## Y3Ni2Ge7 (Cmmm)
r2SCAN results
perceptual lightness L*: 81
a*: 2
CIELAB b*: 5
chroma in the CIE L*a*b* colour space: 5

## RbTl2VCl5 (Immm)
HSE06 results
calculated smallest valence-to-conduction band separation at the same k-point: 3.51 eV
calculated Eg (with SOC): 3.24 eV

## K3PtF7 (P4/mbm)
HSE06 results
calculated smallest valence-to-conduction band separation at the same k-point: 4.91 eV
calculated Eg (with SOC): 4.82 eV
calculated minimum vertical band gap in the presence of SOC: 4.82 eV

## BaCo(SeO3)2 (C2/c)
HSE06 results
calculated smallest valence-to-conduction band separation at the same k-point: 4.14 eV